First-principles data

At the ωB97M-V/C-PCM//B3LYP-D4 level, the wet-etch step in which HF in water breaks the Ge-Si bond of the SiGe cluster model GeH(SiH₃)(OH)-SiH₃ (3 further explicit waters, etchant at 1 mol/L, an alternative to the lowest path found, direct path with no adduct) (remark: this method missed its lab check; ωB97M-V's barriers for Ge and SiGe are far above those from measured etch rates) shows a Gibbs energy barrier at 25 °C (largest rise from the reactants or any minimum reached first) of 175.3 kJ/mol.
According to LC-ωPBE-D3(BJ)/SMD//B3LYP-D4, the aqueous cleavage of the Si-O bond of Si(OCH3)2(CH=CH2)-OCH3 by OH⁻ (3 further explicit waters, etchant at 1 mol/L, associative path) (remark: this method missed its lab check) has a Gibbs energy barrier at 25 °C (largest rise from the reactants or any minimum reached first) of 77.2 kJ/mol and a log10 of the Eyring rate per bond in s⁻¹ (25 °C, 1 mol/L of etchant) of -0.7.
At the PBE0-D3(BJ)/SMD//B3LYP-D4 level, the aqueous cleavage of the Si-O bond of Si(OSiH3)2F-OSiH3 (a cluster model of SiO2) by NH2O⁻ (3 further explicit waters, etchant at 1 mol/L, an alternative to the lowest path found, associative path) (remark: this method missed its lab check) shows a Gibbs energy barrier at 25 °C (largest rise from the reactants or any minimum reached first) of 56.4 kJ/mol.
According to ωB97M-V/SMD//B3LYP-D4, the Si-Si cleavage reaction between F⁻(aq) and the Si(SiH₃)₂(OH)-SiH₃ cluster model of silicon (6 further explicit waters, etchant at 1 mol/L, an alternative to the lowest path found, associative path) (remark: this method missed its lab check) has a Gibbs energy barrier at 25 °C (largest rise from the reactants or any minimum reached first) of 63.7 kJ/mol.
At the ωB97M-V/SMD//B3LYP-D4 level, the cleavage of the Si–Ge bond by aqueous H₂F₃⁻ in the SiH₂(GeH₃)-GeH₃ cluster model of SiGe (3 further explicit waters, etchant at 1 mol/L, associative path) (remark: this method missed its lab check; ωB97M-V's barriers for Ge and SiGe are far above those from measured etch rates) shows a Gibbs energy barrier at 25 °C (largest rise from the reactants or any minimum reached first) of 89.0 kJ/mol, a log10 of the Eyring rate per bond in s⁻¹ (25 °C, 1 mol/L of etchant) of -2.8 and a log10 of the second-order Eyring rate constant per bond in L mol⁻¹ s⁻¹ (25 °C, dilute limit) of -2.8.
At the ωB97M-V/C-PCM//B3LYP-D4 level, the wet-etch step in which H₃PO₄ in water breaks the Zr-O bond of the ZrO₂ cluster model ZrF₃-OZr(OH)₃ (3 further explicit waters, etchant at 1 mol/L, an alternative to the lowest path found, a path on which the metal first binds the new group) (remark: this method missed its lab check; the metal has fewer neighbors than in many solids, so may react far more easily than its film; the metal may hold too few waters; ωB97M-V's barriers on metals are below measured ones; forms with a further bridge, which can be much lower, were left out) shows a Gibbs energy barrier at 25 °C (largest rise from the reactants or any minimum reached first) of 89.4 kJ/mol.
According to LC-ωPBE-D3(BJ)/SMD//B3LYP-D4, Si–Si oxidation in Si(SiH₃)(OH)₂–SiH₃ (Si cluster model) by CH3COOOH(aq) (3 further explicit waters, etchant at 1 mol/L, multistep oxidation) (remark: this method missed its lab check) has a Gibbs energy barrier at 25 °C (largest rise from the reactants or any minimum reached first) of 94.9 kJ/mol and a log10 of the Eyring rate per bond in s⁻¹ (25 °C, 1 mol/L of etchant) of -3.8.
According to PBE0-D3(BJ)/SMD//B3LYP-D4, the aqueous cleavage of the Ge-O bond of GeH3-OH by HF (3 further explicit waters, etchant at 1 mol/L, associative path) (remark: this method missed its lab check) has a Gibbs energy barrier at 25 °C (largest rise from the reactants or any minimum reached first) of 62.2 kJ/mol and a log10 of the Eyring rate per bond in s⁻¹ (25 °C, 1 mol/L of etchant) of 1.9.
At the r2SCAN-D4/SMD//B3LYP-D4 level, GeH(GeH₃)₂-H oxidation at the Ge-H bond (Ge cluster model, oxidant: H₂SO₅, solvent: water) (3 further explicit waters, etchant at 1 mol/L, its parts already together, one-step oxidation) (remark: this method missed its lab check; B3LYP-D4 and ωB97M-V disagree, so the saddle may be misplaced; ωB97M-V's barriers for Ge and SiGe are far above those from measured etch rates) shows a Gibbs energy barrier at 25 °C (largest rise from the reactants or any minimum reached first) of 62.1 kJ/mol and a log10 of the Eyring rate per bond in s⁻¹ (25 °C, 1 mol/L of preassociated etchant) of 1.9.
According to ωB97M-V/C-PCM//B3LYP-D4, Si–N bond cleavage in the silicon nitride cluster model Si(NH₂)₃-N(SiH₃)₂ by HF with H₃PO₄ in aqueous solution (3 further explicit waters, etchant at 1 mol/L, its parts already together, associative path) (remark: this method missed its lab check; probably overstates the barrier, as another protonated group would leave first; ωB97M-V's Si-N barriers are far below those from measured etch rates) has a Gibbs energy barrier at 25 °C (largest rise from the reactants or any minimum reached first, even off the path) of 120.2 kJ/mol and a log10 of the Eyring rate per bond in s⁻¹ (25 °C, 1 mol/L of preassociated etchant) of -8.3.
According to ωB97M-V/C-PCM//B3LYP-D4, the aqueous cleavage of the Si-Si bond of Si(OSiH3)(SiH3)2-SiH3 (a cluster model of silicon under its native oxide) by F⁻ (3 further explicit waters, etchant at 1 mol/L, associative path) (remark: this method missed its lab check) has a Gibbs energy barrier at 25 °C (largest rise from the reactants or any minimum reached first) of 83.5 kJ/mol and a log10 of the Eyring rate per bond in s⁻¹ (25 °C, 1 mol/L of etchant) of -1.8.
According to ωB97M-V/C-PCM//B3LYP-D4, the aqueous cleavage of the Si-O bond of Si(CH3)2(CH2OC(O)(C(CH3)(=CH2)))-OCH3 by OH⁻ (3 further explicit waters, etchant at 1 mol/L, associative path) (remark: this method missed its lab check) has a Gibbs energy barrier at 25 °C (largest rise from the reactants or any minimum reached first) of 54.5 kJ/mol and a log10 of the Eyring rate per bond in s⁻¹ (25 °C, 1 mol/L of etchant) of 3.2.
At the r2SCAN-D4/SMD//B3LYP-D4 level, H₃PO₄-mediated aqueous-phase hydrolysis of the Si–N linkage in Si(NH₂)-NH at one vertex of a cage-like silicon nitride cluster, Si₄(NH)₆, carrying H at its other vertices (3 further explicit waters, etchant at 1 mol/L, associative path) (remark: this method missed its lab check; ωB97M-V's Si-N barriers are far below those from measured etch rates) shows a Gibbs energy barrier at 25 °C (largest rise from the reactants or any minimum reached first) of 16.0 kJ/mol and a log10 of the Eyring rate per bond in s⁻¹ (25 °C, 1 mol/L of etchant) of 10.0.
At the ωB97M-V/SMD//B3LYP-D4 level, the Si–H bond-breaking reaction of Si(OH)₃-H with HF in water (3 further explicit waters, etchant at 1 mol/L, an alternative to the lowest path found, associative path) (remark: this method missed its lab check) shows a Gibbs energy barrier at 25 °C (largest rise from the reactants or any minimum reached first) of 76.5 kJ/mol.
According to r2SCAN-D4/SMD//B3LYP-D4, the aqueous HO₂⁻ etch step that breaks the Ge-Si bond of the SiGe model cluster GeH₂(SiH₃)-SiH₃ but not the etchant's O-O bond (3 further explicit waters, etchant at 1 mol/L, direct path with no adduct) (remark: this method missed its lab check; rough, as its top isn't a saddle; ωB97M-V's barriers for Ge and SiGe are far above those from measured etch rates) has a Gibbs energy barrier at 25 °C (largest rise from the reactants or any minimum reached first) of 124.1 kJ/mol and a log10 of the Eyring rate per bond in s⁻¹ (25 °C, 1 mol/L of etchant) of -9.0.
According to LC-ωPBE-D3(BJ)/SMD//B3LYP-D4, the wet-etch step in which HCl in water breaks the Ge-O bond of the GeO₂ cluster model GeCl(OH)₂-OGeH₃ (3 further explicit waters, etchant at 1 mol/L, its parts already together, associative path) (remark: this method missed its lab check) has a Gibbs energy barrier at 25 °C (largest rise from the reactants or any minimum reached first) of 37.9 kJ/mol and a log10 of the Eyring rate per bond in s⁻¹ (25 °C, 1 mol/L of preassociated etchant) of 6.2.
According to r2SCAN-D4/SMD//B3LYP-D4, the cleavage of the Si–O bond by aqueous OH⁻ in the SiF₃-OSi(OSiH₃)₃ cluster model of SiO₂ (3 further explicit waters, etchant at 1 mol/L, associative path) (remark: this method missed its lab check) has a Gibbs energy barrier at 25 °C (largest rise from the reactants or any minimum reached first) of 56.6 kJ/mol and a log10 of the Eyring rate per bond in s⁻¹ (25 °C, 1 mol/L of etchant) of 2.9.
At the ωB97M-V/C-PCM//B3LYP-D4 level, the aqueous reaction of water with the SiBN model cluster Si(NH₂)₃-NHBH₂ that breaks the Si–N bond (3 further explicit waters, in pure water, associative path) (remark: this method missed its lab check; probably overstates the barrier, as another protonated group would leave first; ωB97M-V's Si-N barriers are far below those from measured etch rates) shows a Gibbs energy barrier at 25 °C (largest rise from the reactants or any minimum reached first, even off the path) of 97.8 kJ/mol and a log10 of the Eyring rate per bond in s⁻¹ (25 °C, in pure water) of -4.3.
At the ωB97M-V/C-PCM//B3LYP-D4 level, the aqueous cleavage of the Sn-O bond of Sn(OH)3-OSn(OH)2CH3 (a cluster model of a tin-oxo resist) by HF with H3O⁺ (3 further explicit waters, etchant at 1 mol/L, its parts already together, a path on which the metal first binds the new group) (remark: this method missed its lab check; the metal has fewer neighbors than in many solids, so may react far more easily than its film; the metal may hold too few waters; ωB97M-V's barriers on metals are below measured ones; forms with a further bridge, which can be much lower, were left out) shows a Gibbs energy barrier at 25 °C (largest rise from the reactants or any minimum reached first) of 37.1 kJ/mol and a log10 of the Eyring rate per bond in s⁻¹ (25 °C, 1 mol/L of preassociated etchant) of 6.3.
According to ωB97M-V/C-PCM//B3LYP-D4, F⁻-mediated splitting of InF₂(H₂O)-OIn(OH)₂(H₂O) (In₂O₃ model cluster) at its In–O bond under aqueous conditions (3 further explicit waters, etchant at 1 mol/L, a path on which the metal first binds the new group) (remark: this method missed its lab check; the metal has fewer neighbors than in many solids, so may react far more easily than its film; the metal may hold too few waters; ωB97M-V's barriers on metals are below measured ones; forms with a further bridge, which can be much lower, were left out) has a Gibbs energy barrier at 25 °C (largest rise from the reactants or any minimum reached first) of 61.7 kJ/mol and a log10 of the Eyring rate per bond in s⁻¹ (25 °C, 1 mol/L of etchant) of 2.0.
According to ωB97M-V/C-PCM//B3LYP-D4, Si–O bond cleavage in the silicon oxynitride cluster model Si(NH₂)₃-OSiH₃ by HF together with H₃O⁺ in aqueous solution (3 further explicit waters, etchant at 1 mol/L, its parts already together, an alternative to the lowest path found, associative path) (remark: this method missed its lab check) has a Gibbs energy barrier at 25 °C (largest rise from the reactants or any minimum reached first) of 102.7 kJ/mol.
According to PBE0-D3(BJ)/SMD//B3LYP-D4, the rupture of the Si–N linkage upon H₂F₃⁻ attack on Si(NH₂)₃–NH₂ (a molecular model of silicon nitride) in aqueous media (3 further explicit waters, etchant at 1 mol/L, associative path) (remark: this method missed its lab check; ωB97M-V's Si-N barriers are far below those from measured etch rates) has a Gibbs energy barrier at 25 °C (largest rise from the reactants or any minimum reached first) of 24.7 kJ/mol and a log10 of the Eyring rate per bond in s⁻¹ (25 °C, 1 mol/L of etchant) of 8.5.
According to DLPNO-CCSD(T)/CBS//B3LYP-D4 plus ωB97M-V/SMD solvation, acid hydrolysis of the Si–N bond in the silicon nitride cluster model Si(OH)₃-NH₂ by H₃O⁺ in aqueous solution (1 further explicit water, etchant at 1 mol/L, associative path) (remark: this method missed its lab check; with so few waters the separated reactants lie too high, so the etchant seems too reactive; ωB97M-V's Si-N barriers are far below those from measured etch rates) has a Gibbs energy barrier at 25 °C (largest rise from the reactants or any minimum reached first) of 39.6 kJ/mol and a log10 of the Eyring rate per bond in s⁻¹ (25 °C, 1 mol/L of etchant) of 5.9.
According to PBE0-D3(BJ)/SMD//B3LYP-D4, the aqueous cleavage of the Si-N bond of Si(SiH3)(NH2)2-NHSiH3 (a cluster model of silicon-rich nitride) by HF (3 further explicit waters, etchant at 1 mol/L, associative path) (remark: this method missed its lab check; probably overstates the barrier, as another protonated group would leave first; ωB97M-V's Si-N barriers are far below those from measured etch rates) has a Gibbs energy barrier at 25 °C (largest rise from the reactants or any minimum reached first) of 72.2 kJ/mol and a log10 of the Eyring rate per bond in s⁻¹ (25 °C, 1 mol/L of etchant) of 0.1.